When AuMgY (P6̄2m) is calculated with DFT-r2SCAN, the Bader volume averaged over Y sites is 17.2 Å^3, the Bader volume averaged over Mg sites is 7.9 Å^3 and the Bader volume averaged over Au sites is 42.8 Å^3. When InRuNi₂Sc₄ (R3̄m) is calculated with DFT-r2SCAN, the mean atomic volume is 17.6 Å³/atom. We ran DFT-r2SCAN on Pd₄CuSe₈ (F4̄3m) and found that its elastic tensor component C11 is 79.3 GPa, its elastic tensor component C12 is 50.0 GPa and its elastic tensor component C44 is 27.8 GPa. We ran r2SCAN with spin–orbit coupling on C₁₆H₁₀Br₂F₄N₆O₂ (P1̄) and found that its spin splitting of the valence band is 0.00 meV, its valence-band spin-splitting coefficient α is 0.00 eV Å, its spin splitting ΔCB is 0.00 meV and its spin-splitting parameter α of the conduction band is 0.00 eV Å. When Al₂CoTi (P4/mmm) is calculated with DFT-r2SCAN, the Bader volume averaged over Ti sites is 13.1 Å^3, the Bader volume averaged over Co sites is 20.1 Å^3 and the Bader volume averaged over Al sites is 11.0 Å^3. When AuFe₂Cl₆ (C2) is calculated with r2SCAN+U+rVV10, the total spin magnetic moment with spin-orbit coupling is 0.99 μB per formula unit. We ran DFT-r2SCAN on PtAg₃F₇ (Cm) and found that its E_hull is 22 meV/atom, its cohesive energy of the solid is 3.23 eV per atom, its ρ is 6.80 g/cc and its E_form (SOC) is -1.386 eV per atom. We ran r2SCAN+U on Cu₃Fe₄CmO₁₂ (Im3̄) and found that its mean atomic volume is 10.1 Å³/atom.